Computed values

Formula; Space group; Method; Result; lab value
zinc-blende CoO; F-43m; r²SCAN+U; bulk modulus 144 GPa; CoO (Fm-3m): bulk modulus = 180 GPa
Al4Ni15V; P4/m; r²SCAN, from the Fermi surface; mean plasma frequency 2.47 eV; -
GeO3Sc; P-31m; the study of doping limits (r²SCAN, against HSE06's band edges); "p-type doping limit above the valence-band top 1.66 eV; n-type doping limit below the conduction-band bottom 0.78 eV"; -
GeMg2N4Si; Pmn21; DFT-r2SCAN; net moment 0.00 μB/atom; -